PBEsol run on SrCa2CuSi2O8 in P-3m1 finished: atomic volume = 12 Å^3/atom
LDA run on Ni₂Pd₈Ga in C2/m, no spin finished: average DOS within approximately ±0.4 eV of the Fermi level = 1.517 states/eV per atom
HSE06 run on Sr4Ca2SnGeSe8 in C2/m, +1.2% shear strain between [001] and [010] finished: theoretical energy gap = 2.3 eV
PBEsol run on Zr₂Ti₂C₃ in C2/m, +1.5% shear strain between [001] and [010] finished: average DOS within approximately ±0.2 eV of the Fermi level = 0.430 states/eV per atom, E(ε) − E(0) = 1.396 meV per atom, σ_shear = 2.284 GPa
PBEsol run on Mg₅Y in P6/mmm finished: heat of formation = 0.0 eV/atom
PBEsol run on MgSn₂ZnTe₄ in P2/m finished: avg. NN distance at the Zn site (6 neighbors) = 2.903 Å
r²SCAN run on CaN₆ in P2₁/m finished: electron effective mass = 1.93 m_0
r²SCAN run on Zr₃Co₂Cu in P4/mmm finished: atomic volume = 16 Å^3/atom